First-principles data

[HSE12s+SOC] Y2CI2 (P-3m1), free-standing 2D crystal, 2-layer stack: electron effective mass m* = 0.35 m0
[PBEsol] ordered PbS0.2Te0.8 (C2/m) (remark: doubtful): electron effective mass m* = 0.12 m0
[PBEsol] KLi2VO4 (I-42m): electron effective mass m* = 4.28 m0
[rev-vdW-DF2] HfNAt (Pmmn), free-standing 2D crystal, layer count 1: electron effective mass m* = 0.26 m0
[PBEsol] P2-type sodium cobalt oxide (remark: doubtful): electron effective mass m* = 1.06 m0
[HSE06] aluminium sulfide (Al2S3) (Cm): electron effective mass m* = 0.41 m0
[PBEsol] MgCd2HgTe4 (I-4): electron effective mass m* = 0.06 m0
[r2SCAN+D3(BJ)] Sb6S4Te5 (Cm), free-standing 2D crystal, 2-layer stack: electron effective mass m* = 0.19 m0
[HSE06] Rb2KNaPb4Sb4 (Cm) (remark: doubtful): electron effective mass m* = 0.27 m0
[r2SCAN+D3(BJ)-ATM] BaTa2O6 (C2/m): electron effective mass m* = 1.10 m0
[LDA] TlAsS2 (P-1): electron effective mass m* = 0.31 m0
[PBEsol] γ-CsPbI3 (Pnma): electron effective mass m* = 0.47 m0